Relaxed structures from a DFT study of the aqueous cleavage of the Si-C bond of Si(OH)3-CH3 (a cluster model of a low-k organosilicate) by acid hydrolysis with H3O⁺; 2 further explicit waters

They can include metastable forms and fragments. Learned potentials proposed many of the starting structures.

The reactants' complex (1 C, 13 H, 6 O and 1 Si atoms, charge +1, singlet), relaxed in B3LYP-D4 in a continuum of water:
21
pbc="F F F"
O 1.788 0.014 -0.107
Si 0.593 -0.704 -0.955
O -0.453 0.523 -1.387
O -0.353 -1.669 0.013
C 1.297 -1.621 -2.381
O -2.133 -0.413 1.739
O -1.327 1.78 0.787
O 1.065 1.929 1.81
H 1.579 0.658 0.607
H -1.192 0.316 -1.982
H 0.012 -2.506 0.342
H 1.935 -2.447 -2.028
H 1.909 -0.956 -3.01
H 0.494 -2.05 -3.001
H -3.056 -0.633 1.535
H -1.583 -0.995 1.16
H -1.745 0.937 1.245
H -1.064 1.444 -0.125
H -0.444 1.947 1.259
H 1.143 1.67 2.743
H 1.536 2.776 1.736

The products' complex (1 C, 13 H, 6 O and 1 Si atoms, charge +1, singlet), relaxed in B3LYP-D4 in a continuum of water:
21
pbc="F F F"
O 1.323 3.201 0.562
Si 0.831 1.738 0.049
O 1.53 1.631 -1.416
O 1.226 0.514 1.067
C 0.22 -1.857 -1.752
O -0.339 -1.644 1.714
O -0.811 1.597 -0.006
O -2.255 -0.457 0.749
H 1.044 3.524 1.432
H 1.4 0.829 -1.944
H 2.16 0.384 1.298
H -0.039 -2.756 -1.173
H 1.218 -1.506 -1.451
H 0.223 -2.097 -2.825
H -0.521 -1.07 -1.551
H 0.346 -0.962 1.506
H -0.104 -2.427 1.189
H -1.314 2.24 -0.531
H -1.787 0.383 0.441
H -2.895 -0.205 1.439
H -1.457 -1.058 1.202

An intermediate (1 C, 13 H, 6 O and 1 Si atoms, charge +1, singlet), relaxed in B3LYP-D4 in a continuum of water:
21
pbc="F F F"
O -0.481 -1.28 1.29
Si 0.696 -0.46 0.636
O 0.839 -0.274 -0.917
O 1.85 -0.035 1.605
C -0.92 1.994 0.537
O 3.94 1.24 0.993
O -1.062 -0.955 -2.432
O -2.445 -2.008 -0.234
H -1.276 -1.594 0.737
H 0.084 -0.557 -1.582
H 2.7 0.49 1.323
H -0.431 2.521 -0.292
H -0.147 1.64 1.247
H -1.556 2.682 1.113
H 3.739 2.148 0.709
H 4.415 0.842 0.246
H -2.632 -2.961 -0.22
H -0.806 -1.625 -3.086
H -1.679 -1.408 -1.813
H -3.287 -1.575 -0.013
H -1.542 1.174 0.153

An intermediate (1 C, 13 H, 6 O and 1 Si atoms, charge +1, singlet), relaxed in B3LYP-D4 in a continuum of water:
21
pbc="F F F"
O 0.485 1.794 -1.048
Si 0.337 0.553 -1.951
O -0.262 0.797 -3.411
O 0.817 -0.916 -1.661
C -2.252 -0.374 -0.504
O 1.654 -1.739 0.565
O 1.034 2.051 1.291
O 0.324 -0.202 2.426
H 0.799 1.917 0.193
H -0.377 0.065 -4.042
H 1.165 -1.254 -0.736
H -3.24 -0.17 -0.067
H -1.477 -0.077 0.217
H -2.156 -1.442 -0.739
H -0.641 -0.321 2.408
H -2.181 0.216 -1.434
H 1.454 -2.681 0.68
H 1.996 2.157 1.396
H 0.773 1.202 1.776
H 0.581 -0.306 3.357
H 1.166 -1.27 1.285
